Compound & Symmetry & System & Functional & Ionization potential [eV] \\
\hline
ordered Ga0.5Al0.5Sb(110) & I-42d & GaAlSb2 termination above GaAlSb2, from the bulk band edges & r2SCAN+rVV10 & 4.85 \\
ScGaO3(11-20) & P6_3cm & Ga3O5 termination above O, from the bulk band edges & r2SCAN & 6.79 \\